Computed values

Q: What does harmonic transition-state theory on rev-vdW-DF2 give for the reaction Ru(cod)(CO)3* → Ru(cyclo[CCH2CH2CHCHCH2CH2CH])(CO)3* + H* on Ru(0001) precovered with 7.5 O per nm² (1.59 nm² cell, cod: 1,5-cyclooctadiene) (remark: this method missed its lab check on clean surfaces' barriers; a ligand is bound by another atom than usual; may be too fast, as any rise to the separated fragments isn't counted)?
A: The log10 of the forward rate constant in s⁻¹ (200 °C) is 7.0, the log10 of the forward rate constant in s⁻¹ (300 °C) is 8.0 and the log10 of the forward rate constant in s⁻¹ (400 °C) is 8.7.

Q: What does harmonic transition-state theory on RPBE//rev-vdW-DF2 give for the step in which adsorbed CHCHCH and adsorbed O react to give adsorbed CHCHC and adsorbed OH on Rh(100)?
A: The log10 of the forward rate constant in s⁻¹ (200 °C, per site at unit coverages) is 5.0, the log10 of the forward rate constant in s⁻¹ (300 °C, per site at unit coverages) is 6.3, the log10 of the forward rate constant in s⁻¹ (400 °C, per site at unit coverages) is 7.2 and the log10 of the backward rate constant in s⁻¹ (300 °C, per site at unit coverages) is 7.6.

Q: What does harmonic transition-state theory on RPBE//rev-vdW-DF2 give for the reaction IrCl(CO)3* + O* → IrCl(CO)2* + CO2* on Ir(111) precovered with 7.8 O per nm² (1.03 nm² cell) (remark: the barrier may be too high, as the path starts above the reactants' lowest state; the layer rearranges into a higher form than its reference, and a lower one may exist; the barrier may be too low, as DFT didn't follow the whole path; a lower path may have been missed; DFT didn't follow the whole path; may be too fast, as any rise to the separated fragments isn't counted)?
A: The log10 of the forward rate constant in s⁻¹ (200 °C, per site at unit coverages) is 1.2, the log10 of the forward rate constant in s⁻¹ (300 °C, per site at unit coverages) is 3.3 and the log10 of the forward rate constant in s⁻¹ (400 °C, per site at unit coverages) is 4.8.

Task: estimate the harmonic transition-state theory on optB88-vdW//rev-vdW-DF2 result for the reaction Al(CH3)3* → Al(CH3)2* + CH3* on Al-terminated θ-CuAl2(001) precovered with 3.8 (Cp) per nm² (slab cell with a surface area of 1.83 nm²) (remark: the same calculation in rev-vdW-DF2 missed its lab check on clean surfaces' barriers; the surface itself rearranges; the barrier may be far too high, as the path may not begin at the reactant's lowest pose; the layer rearranges into a higher form than its reference, and a lower one may exist; the search may have missed a lower arrangement of the layer).
Answer: log10 of the forward rate constant in s⁻¹ (200 °C) -6.3, log10 of the forward rate constant in s⁻¹ (300 °C) -3.2 and log10 of the forward rate constant in s⁻¹ (400 °C) -1.0